With r2SCAN meta-GGA, we obtain for the (101) surface of HgMgAgTlS₄ [I4̄] a surface energy of 0.45 J m⁻². Calculations on the (001) surface of NbAcO₄ [I4₁/a] with r2SCAN+rVV10 yield a surface energy of 0.92 J m⁻². With r2SCAN+rVV10, we obtain for the (10-12) surface of Ca3TeSeS [P63mc] (remark: may be polar) a surface energy of 0.87 J m⁻². Calculations on the (110) surface of GaIrFeGe [F4̄3m] with r2SCAN meta-GGA yield a surface energy of 0.97 J m⁻². Calculations on the (10-12) surface of HgScHf2N2 [P63/mmc] with r2SCAN meta-GGA yield a surface energy of 1.76 J m⁻². With RPBE, we obtain for the (010) surface of Au₂₁Ag₁₂Pt₂Pd [Pmmm] a surface energy of 0.73 J m⁻². With r2SCAN meta-GGA, we obtain for the (100) surface of Zr₁₅Hf₄ScLiO₃₉ [P1] a surface energy of 1.31 J m⁻². Calculations on the (013) surface of WCs₂O₄ [Pnma] with r2SCAN+rVV10 yield a surface energy of 0.33 J m⁻². Calculations on the (211) surface of AlScSr₂O₅ [Ima2] with r2SCAN meta-GGA yield a surface energy of 1.34 J m⁻². With r2SCAN meta-GGA, we obtain for the (001) surface of GeS₂ [I4₁/a] a surface energy of 0.15 J m⁻². With r2SCAN+rVV10, we obtain for the (120) surface of ordered Hg₀.₂₅Cd₀.₇₅Te₀.₅Se₀.₅ [Pmn2₁] a surface energy of 0.31 J m⁻². With r2SCAN meta-GGA, we obtain for the (112̄0) surface of Ta₄TiN₅ [P6̄2m] a surface energy of 2.94 J m⁻². Calculations on the (102) surface of BiAgF₄ [P4/mmm] with r2SCAN meta-GGA yield a surface energy of 0.41 J m⁻². Calculations on the (323) surface of Hf6MnOs5 [Immm] (no spin) with r2SCAN meta-GGA yield a surface energy of 3.12 J m⁻². With r2SCAN meta-GGA, we obtain for the (100) surface of Nb₄Ru₃O₁₄ [P4₂/mnm] a surface energy of 1.28 J m⁻². Calculations on the (10-11) surface of YZr2 [P6/mmm] with r2SCAN meta-GGA yield a surface energy of 1.50 J m⁻². Calculations on the (010) surface of Cd3Sn [Pmmn] with r2SCAN meta-GGA (remark: perhaps lowered by a distortion) yield a surface energy of 0.31 J m⁻². Calculations on the (111) surface of Ir₅FeY₂B₂ [P4/mbm] with r2SCAN meta-GGA yield a surface energy of 2.09 J m⁻². With r2SCAN meta-GGA, we obtain for the (110) surface of TaO₅N [Immm] (remark: perhaps lowered by a distortion) a surface energy of 0.02 J m⁻². With r2SCAN meta-GGA, we obtain for the (010) surface of GaNi₂La₂ [Immm] (NSP calculation) a surface energy of 0.96 J m⁻². With r2SCAN meta-GGA, we obtain for the (110) surface of TiSb₂ [I4/mcm] a surface energy of 0.96 J m⁻². Calculations on the (10-1) surface of Rb4Ag2H3I4F5 [P1] with r2SCAN+rVV10 yield a surface energy of 0.28 J m⁻². Calculations on the (10-11) surface of NaTaTe2 [P63/mmc] with r2SCAN meta-GGA yield a surface energy of 0.38 J m⁻². With r2SCAN meta-GGA, we obtain for the (001) surface of AlFe [P4/mmm] a surface energy of 2.54 J m⁻².